Computed values

Fe6Co5Ni [Cmmm], +1% biaxial strain in the (001) plane, other dimensions held by r2SCAN -> average nearest-neighbor distance 2.466 Å, shortest Co nearest-neighbour distance 2.463 Å, first-shell Co bond distance (max.) 2.484 Å
TiRh [P4/mmm], +3.6% biaxial strain in the (001) plane, other dimensions held by r2SCAN -> average nearest-neighbor distance 2.748 Å, shortest Rh nearest-neighbour distance 2.748 Å, first-shell Rh bond distance (max.) 3.047 Å